Simulation summary

Ba3HfFe2O9 (P-3m1), neutral O interstitial, 30-atom cell
functional: PBEsol+DMFT
largest persistent d-electron local moment in the paramagnet: 3.891 μ_B
max. instantaneous d moment: 4.021 μ_B

bridgmanite (MgSiO3), cobalt incorporated on the magnesium sublattice (Co(Mg)), 1 out of 8
functional: PBEsol+DMFT
largest persistent d-electron local moment in the paramagnet: 2.888 μ_B
max. instantaneous d moment: 2.908 μ_B

CoSn4 (#68)
functional: PBEsol+DMFT
largest persistent d-electron local moment in the paramagnet: 0.089 μ_B
max. instantaneous d moment: 1.354 μ_B
mass enhancement m*/m: 1.143

TaMn2Si (Fm-3m), (110) surface, 6.2 Å film
functional: PBEsol+DMFT
largest persistent d-electron local moment in the paramagnet: 1.365 μ_B
max. instantaneous d moment: 2.340 μ_B
mass enhancement m*/m: 2.429

CV2 (P-3m1), F substituting for C, 1 in 9
functional: PBEsol+DMFT
largest persistent d-electron local moment in the paramagnet: 0.221 μ_B
max. instantaneous d moment: 1.851 μ_B

Ti2Ta2Co (I4/mmm), neutral Ta-on-Co antisite, 25-atom cell
functional: PBEsol+DMFT
largest persistent d-electron local moment in the paramagnet: 0.166 μ_B
max. instantaneous d moment: 1.622 μ_B

CuAl2-type FeGe2
functional: PBEsol+DMFT
largest persistent d-electron local moment in the paramagnet: 0.915 μ_B
max. instantaneous d moment: 1.892 μ_B

MnPt3 (#194)
functional: PBEsol+DMFT
largest persistent d-electron local moment in the paramagnet: 3.881 μ_B
max. instantaneous d moment: 4.000 μ_B

Fe4Zn3, (001)-oriented slab, slab thickness ca. 10 Å, Miller indices {100} in the underlying cubic lattice, Hg substitution at the outermost Zn positions
functional: PBEsol+DMFT
largest persistent d-electron local moment in the paramagnet: 1.659 μ_B
max. instantaneous d moment: 2.277 μ_B
mass enhancement m*/m: 3.652

Fe2Rh3Au3Al4 (#139)
functional: PBEsol+DMFT
largest persistent d-electron local moment in the paramagnet: 2.703 μ_B
max. instantaneous d moment: 2.860 μ_B

ScRhGaAl4 (P4/mmm), Zn substituting for Al, 1 in 16
functional: PBEsol+DMFT
largest persistent d-electron local moment in the paramagnet: 0.024 μ_B
max. instantaneous d moment: 1.085 μ_B

Ti2NbCo2Al3 (#25), neutral niobium antisite on the aluminum site (Nb(Al)) (next to 4 Al, 2 Nb and 6 Ti), calculated in a cell of 32 atoms
functional: PBEsol+DMFT
largest persistent d-electron local moment in the paramagnet: 0.441 μ_B
max. instantaneous d moment: 1.746 μ_B

ZrTi2PdO (#140), neutral zirconium antisite on the palladium site (Zr(Pd)), calculated in a cell of 30 atoms
functional: PBEsol+DMFT
largest persistent d-electron local moment in the paramagnet: 0.324 μ_B
max. instantaneous d moment: 1.631 μ_B

Co4ZnSi3 (#146)
functional: PBEsol+DMFT
largest persistent d-electron local moment in the paramagnet: 0.242 μ_B
max. instantaneous d moment: 1.339 μ_B
mass enhancement m*/m: 1.438

Ni6V6O20Cl (#5)
functional: PBEsol+DMFT
largest persistent d-electron local moment in the paramagnet: 1.876 μ_B
max. instantaneous d moment: 1.917 μ_B

Ti2FeAl3(10-10) slab (#194), 8.7 Å thick film
functional: PBEsol+DMFT
largest persistent d-electron local moment in the paramagnet: 0.470 μ_B
max. instantaneous d moment: 1.831 μ_B
mass enhancement m*/m: 1.392

TiCo6Sn6(10-11) slab (#191), 4.0 Å thick film
functional: PBEsol+DMFT
largest persistent d-electron local moment in the paramagnet: 0.848 μ_B
max. instantaneous d moment: 1.762 μ_B

BaCo6As4(101) slab (#139), 3.7 Å thick film
functional: PBEsol+DMFT
largest persistent d-electron local moment in the paramagnet: 0.778 μ_B
max. instantaneous d moment: 1.604 μ_B

ZrMn2P2 (#139)
functional: PBEsol+DMFT
largest persistent d-electron local moment in the paramagnet: 0.358 μ_B
max. instantaneous d moment: 1.863 μ_B
mass enhancement m*/m: 1.372

MgZn2-type HfMn2, vanadium incorporated on the hafnium sublattice, 1 out of 12
functional: PBEsol+DMFT
largest persistent d-electron local moment in the paramagnet: 0.981 μ_B
max. instantaneous d moment: 2.285 μ_B

CrPt6In (#123), lead incorporated on the indium sublattice (Pb(In)), 1 out of 4
functional: PBEsol+DMFT
largest persistent d-electron local moment in the paramagnet: 3.558 μ_B
max. instantaneous d moment: 3.794 μ_B

Mn2Fe4CoNi2Pd3 (#25)
functional: PBEsol+DMFT
largest persistent d-electron local moment in the paramagnet: 3.612 μ_B
max. instantaneous d moment: 3.755 μ_B

MgFe2 (Fd-3m), neutral Fe-on-Mg antisite, 24-atom cell
functional: PBEsol+DMFT
largest persistent d-electron local moment in the paramagnet: 2.642 μ_B
max. instantaneous d moment: 2.816 μ_B

Ti4CuGaN2 (#187), gold incorporated on the copper sublattice (Au(Cu)), 1 out of 4
functional: PBEsol+DMFT
largest persistent d-electron local moment in the paramagnet: 0.108 μ_B
max. instantaneous d moment: 1.548 μ_B